First-principles data

According to r2SCAN meta-GGA, the point defect Fe_i in cubic diamond (carbon) (charge +1, 1 unpaired electron) has a Fe–C distance to the 2 nearest C neighbors of 1.75 Å, a Fe–C bond-stretching force constant (2 nearest C neighbours) of 23.4 eV/Å², a Fe–C distance (3rd nearest C atom) of 1.76 Å, a spring constant for stretching between iron and the 3rd closest carbon atom of 25.8 eV/Å², a d(Fe–C) for the 4th nearest C atom of 1.86 Å and a Fe–C stretching force constant for the 4th nearest C atom of 17.2 eV/Å².

At the HSE06 hybrid DFT level, the point defect Fe_Si in zincblende carborundum (charge +1, 1 unpaired electron) (remark: from a small supercell, whose images affect the defect strongly) shows a Fe–C distance to the 4 nearest C neighbors of 1.89 Å and a Fe–C bond-stretching force constant (4 nearest C neighbours) of 8.4 eV/Å².